Simulation summary

antipolar orthorhombic (Pbca) ZrO2 doped with 12.5 cat.% Gd, charge-compensated by oxygen vacancies on 3.12% of the O sites (in-plane lattice fixed to the polar phase's (111) plane at -2% biaxial strain, most stable orientation of this phase, one Zr28Gd4O62 special quasirandom structure) was studied in r2SCAN meta-GGA (remark: not checked against measurements), where its smallest pseudocubic lattice constant equals 5.105 Å, its second-longest pseudocubic lattice parameter equals 5.142 Å and its longest pseudocubic lattice parameter equals 5.230 Å. Within DFT-LDA, tetragonal (P42/nmc) HfO2 with Sc on 9.38% of the cation sites and V on 9.38% of the cation sites (stress-free, one quasi-random Hf26Sc3V3O64 cell) (remark: not checked against measurements; the tetragonal cell is distorted, and is tetragonal only on average) is found to have a smallest pseudocubic lattice constant of 4.972 Å, a second-longest pseudocubic lattice parameter of 5.019 Å and a longest pseudocubic lattice parameter of 5.118 Å. Within r2SCAN+rVV10, antipolar Pbca-ZrO2 with 3.12% of the host cations replaced by zinc and 3.12% by tungsten (fully relaxed Zr30ZnWO64 supercell, one special quasi-random structure) (remark: not checked against measurements) is found to have a smallest pseudocubic lattice constant of 5.024 Å, a second-longest pseudocubic lattice parameter of 5.077 Å and a longest pseudocubic lattice parameter of 5.247 Å. Within DFT-LDA, tetragonal P42/nmc ZrO2 with Sc substituting 6.25% of the cation sites and H substituting 3.12% of the anion sites (fully relaxed Zr30Sc2O62H2 supercell, one special quasi-random structure) (remark: not checked against measurements) is found to have a smallest pseudocubic lattice constant of 5.025 Å, a second-longest pseudocubic lattice parameter of 5.025 Å and a longest pseudocubic lattice parameter of 5.096 Å. Within r2SCAN meta-GGA, HfO2 with the monoclinic P21/c structure and dual cation substitution by Ba (3.12%) and Mo (3.12%) (fully relaxed Hf30BaMoO64 supercell, one special quasi-random structure) (remark: not checked against measurements) is found to have a smallest pseudocubic lattice constant of 5.139 Å, a second-longest pseudocubic lattice parameter of 5.205 Å and a longest pseudocubic lattice parameter of 5.295 Å. Within r2SCAN+rVV10, antipolar orthorhombic (Pbca) Hf0.5Zr0.5O2 doped with 12.5 cat.% Gd, charge-compensated by oxygen vacancies on 3.12% of the O sites (in-plane lattice fixed to the polar phase's (001) plane at 0% biaxial strain, most stable orientation of this phase, one Hf14Zr14Gd4O62 special quasirandom structure) (remark: not checked against measurements) is found to have a smallest pseudocubic lattice constant of 5.087 Å, a second-longest pseudocubic lattice parameter of 5.130 Å and a longest pseudocubic lattice parameter of 5.267 Å. Within DFT-LDA, antipolar orthorhombic (Pbca) Hf0.5Zr0.5O2 doped with 6.25 cat.% Mg, charge-compensated by oxygen vacancies on 3.12% of the O sites (in-plane lattice fixed to the polar phase's (111) plane at 0% biaxial strain, most stable orientation of this phase, one Hf15Zr15Mg2O62 special quasirandom structure) (remark: not checked against measurements) is found to have a smallest pseudocubic lattice constant of 4.968 Å, a second-longest pseudocubic lattice parameter of 5.039 Å and a longest pseudocubic lattice parameter of 5.169 Å. Within r2SCAN meta-GGA, Sn-doped monoclinic Hf0.5Zr0.5O2 (P21/c) with 6.25% of cation sites substituted (in-plane lattice fixed to the polar phase's (111) plane at +2% biaxial strain, most stable orientation of this phase, one Hf15Zr15Sn2O64 special quasirandom structure) (remark: not checked against measurements) is found to have a smallest pseudocubic lattice constant of 4.970 Å, a second-longest pseudocubic lattice parameter of 5.141 Å and a longest pseudocubic lattice parameter of 5.323 Å. tetragonal (P42/nmc) Hf0.5Zr0.5O2 with Pr on 12.5% of the cation sites and compensating vacancies on 3.12% of the O sites (stress-free, one quasi-random Hf14Zr14Pr4O62 cell) was studied in HSE06 hybrid DFT (remark: not checked against measurements), where its smallest pseudocubic lattice constant equals 5.139 Å, its second-longest pseudocubic lattice parameter equals 5.143 Å and its longest pseudocubic lattice parameter equals 5.187 Å. P42/nmc HfO2 containing 6.25 cation% Al, 6.25 cation% Gd and compensating vacancies on 3.12% of O sites (fully relaxed Hf28Al2Gd2O62 supercell, one special quasi-random structure) was studied in r2SCAN meta-GGA (remark: not checked against measurements; the tetragonal cell is distorted, and is tetragonal only on average), where its smallest pseudocubic lattice constant equals 5.093 Å, its second-longest pseudocubic lattice parameter equals 5.096 Å and its longest pseudocubic lattice parameter equals 5.156 Å. Within DFT (PBEsol), tetragonal P42/nmc ZrO2 with La and W substituting 12.5% and 6.25% of the cations, respectively (fully relaxed Zr26La4W2O64 supercell, one special quasi-random structure) (remark: not checked against measurements; the tetragonal cell is distorted, and is tetragonal only on average) is found to have a smallest pseudocubic lattice constant of 5.129 Å, a second-longest pseudocubic lattice parameter of 5.161 Å and a longest pseudocubic lattice parameter of 5.281 Å. tetragonal P42/nmc ZrO2 with Ca substituting 6.25% of the cation sites and charge-compensating vacancies on 3.12% of the O sites (in-plane lattice fixed to the polar phase's (001) plane at +2% biaxial strain, most stable orientation of this phase, one Zr30Ca2O62 special quasirandom structure) was studied in r2SCAN meta-GGA (remark: not checked against measurements; the tetragonal cell is distorted, and is tetragonal only on average), where its smallest pseudocubic lattice constant equals 5.088 Å, its second-longest pseudocubic lattice parameter equals 5.203 Å and its longest pseudocubic lattice parameter equals 5.344 Å. tetragonal P42/nmc Hf0.5Zr0.5O2 with Ho substituting 18.8% of the cation sites and charge-compensating vacancies on 4.69% of the O sites (fully relaxed Hf13Zr13Ho6O61 supercell, one special quasi-random structure) was studied in DFT-LDA (remark: not checked against measurements; the tetragonal cell is distorted, and is tetragonal only on average; nearer to cubic than to tetragonal), where its smallest pseudocubic lattice constant equals 5.072 Å, its second-longest pseudocubic lattice parameter equals 5.080 Å and its longest pseudocubic lattice parameter equals 5.080 Å. antipolar orthorhombic (Pbca) HfO2 doped with 12.5 cat.% Gd, charge-compensated by oxygen vacancies on 3.12% of the O sites (in-plane lattice fixed to the polar phase's (001) plane at -2% biaxial strain, most stable orientation of this phase, one Hf28Gd4O62 special quasirandom structure) was studied in DFT-LDA (remark: not checked against measurements), where its smallest pseudocubic lattice constant equals 4.923 Å, its second-longest pseudocubic lattice parameter equals 5.094 Å and its longest pseudocubic lattice parameter equals 5.233 Å. Within r2SCAN+rVV10, antipolar orthorhombic (Pbca) ZrO2 doped with 6.25 cat.% Sr, charge-compensated by oxygen vacancies on 3.12% of the O sites (in-plane lattice fixed to the polar phase's (111) plane at 0% biaxial strain, most stable orientation of this phase, one Zr30Sr2O62 special quasirandom structure) (remark: not checked against measurements) is found to have a smallest pseudocubic lattice constant of 5.053 Å, a second-longest pseudocubic lattice parameter of 5.170 Å and a longest pseudocubic lattice parameter of 5.276 Å. the antipolar Pbca phase of HfO2 with 12.5% Ti substitution on the cation sublattice (in-plane lattice fixed to the polar phase's (001) plane at -2% biaxial strain, most stable orientation of this phase, one Hf28Ti4O64 special quasirandom structure) was studied in r2SCAN meta-GGA (remark: not checked against measurements), where its smallest pseudocubic lattice constant equals 4.890 Å, its second-longest pseudocubic lattice parameter equals 5.134 Å and its longest pseudocubic lattice parameter equals 5.197 Å. Within DFT (PBEsol), tetragonal P42/nmc ZrO2 with Al substituting 12.5% of the cation sites and charge-compensating vacancies on 3.12% of the O sites (in-plane lattice fixed to the polar phase's (001) plane at 0% biaxial strain, most stable orientation of this phase, one Zr28Al4O62 special quasirandom structure) (remark: not checked against measurements; the tetragonal cell is distorted, and is tetragonal only on average) is found to have a smallest pseudocubic lattice constant of 5.019 Å, a second-longest pseudocubic lattice parameter of 5.052 Å and a longest pseudocubic lattice parameter of 5.225 Å. antipolar HfO2 (orthorhombic, Pbca, No. 61) with cation-site occupancies of 12.5% La and 6.25% Si and a compensating O-site vacancy fraction of 3.12% (fully relaxed Hf26La4Si2O62 supercell, one special quasi-random structure) was studied in DFT-LDA (remark: not checked against measurements), where its smallest pseudocubic lattice constant equals 5.009 Å, its second-longest pseudocubic lattice parameter equals 5.079 Å and its longest pseudocubic lattice parameter equals 5.228 Å. Within DFT-LDA, the antipolar Pbca phase of HfO2 with 6.25% Ce substitution on the cation sublattice (in-plane lattice fixed to the polar phase's (001) plane at +1% biaxial strain, most stable orientation of this phase, one Hf30Ce2O64 special quasirandom structure) (remark: not checked against measurements) is found to have a smallest pseudocubic lattice constant of 4.943 Å, a second-longest pseudocubic lattice parameter of 5.056 Å and a longest pseudocubic lattice parameter of 5.252 Å. Within r2SCAN+rVV10, antipolar Pbca-ZrO2 with 3.12% of the host cations replaced by aluminum and 3.12% by vanadium (fully relaxed Zr30AlVO64 supercell, one special quasi-random structure) (remark: not checked against measurements) is found to have a smallest pseudocubic lattice constant of 5.013 Å, a second-longest pseudocubic lattice parameter of 5.066 Å and a longest pseudocubic lattice parameter of 5.232 Å. Within DFT (PBEsol), non-polar orthorhombic HfO2 (space group Pbcn) co-doped with 9.38 cat.% Al and 9.38 cat.% P (fully relaxed Hf26Al3P3O64 supercell, one special quasi-random structure) (remark: not checked against measurements) is found to have a smallest pseudocubic lattice constant of 4.874 Å, a second-longest pseudocubic lattice parameter of 5.044 Å and a longest pseudocubic lattice parameter of 5.398 Å. antipolar orthorhombic (Pbca) Hf0.75Zr0.25O2 with Ba on 3.12% of the cation sites and compensating vacancies on 1.56% of the O sites (stress-free, one quasi-random Hf23Zr8BaO63 cell) was studied in DFT (PBEsol) (remark: not checked against measurements), where its smallest pseudocubic lattice constant equals 5.003 Å, its second-longest pseudocubic lattice parameter equals 5.085 Å and its longest pseudocubic lattice parameter equals 5.250 Å. Within DFT (PBEsol), polar Pca2₁ ZrO2 with cation-site fractions of 6.25% La and 6.25% Ta (in-plane lattice fixed to the polar phase's (001) plane at +2% biaxial strain, most stable orientation of this phase, one Zr28La2Ta2O64 special quasirandom structure) (remark: not checked against measurements) is found to have a smallest pseudocubic lattice constant of 5.021 Å, a second-longest pseudocubic lattice parameter of 5.188 Å and a longest pseudocubic lattice parameter of 5.382 Å. Within r2SCAN+rVV10, antipolar orthorhombic (Pbca) ZrO2 doped with 6.25 cat.% Ga, charge-compensated by oxygen vacancies on 1.56% of the O sites (in-plane lattice fixed to the polar phase's (001) plane at -1% biaxial strain, most stable orientation of this phase, one Zr30Ga2O63 special quasirandom structure) (remark: not checked against measurements) is found to have a smallest pseudocubic lattice constant of 5.000 Å, a second-longest pseudocubic lattice parameter of 5.103 Å and a longest pseudocubic lattice parameter of 5.208 Å. Within r2SCAN meta-GGA, non-polar orthorhombic (Pbcn) HfO2 with N on 1.56% of the anion sites and F on 1.56% of the anion sites (no external stress, supercell composition Hf32O62NF) (remark: not checked against measurements) is found to have a smallest pseudocubic lattice constant of 4.910 Å, a second-longest pseudocubic lattice parameter of 5.226 Å and a longest pseudocubic lattice parameter of 5.740 Å. Within r2SCAN+rVV10, antipolar Pbca-Hf0.5Zr0.5O2 with 6.25% of the host cations replaced by aluminum and 6.25% by tantalum (in-plane lattice fixed to the polar phase's (001) plane at +2% biaxial strain, most stable orientation of this phase, one Hf14Zr14Al2Ta2O64 special quasirandom structure) (remark: not checked against measurements) is found to have a smallest pseudocubic lattice constant of 4.896 Å, a second-longest pseudocubic lattice parameter of 5.098 Å and a longest pseudocubic lattice parameter of 5.357 Å. Within DFT (PBEsol), barium-doped Hf0.5Zr0.5O2 in the polar Pca2_1 phase, Ba on 3.12% of cation sites with compensating V_O on 1.56% of O sites (in-plane lattice fixed to the polar phase's (001) plane at -3% biaxial strain, most stable orientation of this phase, one Zr16Hf15BaO63 special quasirandom structure) (remark: not checked against measurements) is found to have a smallest pseudocubic lattice constant of 4.886 Å, a second-longest pseudocubic lattice parameter of 5.104 Å and a longest pseudocubic lattice parameter of 5.318 Å. tetragonal P42/nmc HfO2 with Ho substituting 12.5% of the cation sites and charge-compensating vacancies on 3.12% of the O sites (fully relaxed Hf28Ho4O62 supercell, one special quasi-random structure) was studied in HSE06 hybrid DFT (remark: not checked against measurements; the tetragonal cell is distorted, and is tetragonal only on average), where its smallest pseudocubic lattice constant equals 5.116 Å, its second-longest pseudocubic lattice parameter equals 5.120 Å and its longest pseudocubic lattice parameter equals 5.137 Å. Within DFT (PBEsol), antipolar orthorhombic (Pbca) HfO2 with K on 6.25% of the cation sites and compensating vacancies on 4.69% of the O sites (stress-free, one quasi-random Hf30K2O61 cell) (remark: not checked against measurements) is found to have a smallest pseudocubic lattice constant of 4.984 Å, a second-longest pseudocubic lattice parameter of 5.111 Å and a longest pseudocubic lattice parameter of 5.235 Å. polar orthorhombic (Pca21) ZrO2 with uncompensated vacancies on 3.12% of the O sites (clamped to the polar phase's (111) plane at +2% biaxial strain, in its own lowest orientation, Zr32O62 cell) was studied in r2SCAN+rVV10 (remark: not checked against measurements), where its smallest pseudocubic lattice constant equals 5.099 Å, its second-longest pseudocubic lattice parameter equals 5.103 Å and its longest pseudocubic lattice parameter equals 5.314 Å. Within DFT (PBEsol), tetragonal P42/nmc ZrO2 with Ca and Nb substituting 6.25% and 12.5% of the cations, respectively (fully relaxed Zr26Nb4Ca2O64 supercell, one special quasi-random structure) (remark: not checked against measurements) is found to have a smallest pseudocubic lattice constant of 5.065 Å, a second-longest pseudocubic lattice parameter of 5.084 Å and a longest pseudocubic lattice parameter of 5.215 Å. Within r2SCAN+rVV10, tetragonal P42/nmc HfO2 with Lu substituting 6.25% of the cation sites and charge-compensating vacancies on 1.56% of the O sites (in-plane lattice fixed to the polar phase's (111) plane at -2% biaxial strain, most stable orientation of this phase, one Hf30Lu2O63 special quasirandom structure) (remark: not checked against measurements; the tetragonal cell is distorted, and is tetragonal only on average) is found to have a smallest pseudocubic lattice constant of 5.062 Å, a second-longest pseudocubic lattice parameter of 5.075 Å and a longest pseudocubic lattice parameter of 5.196 Å.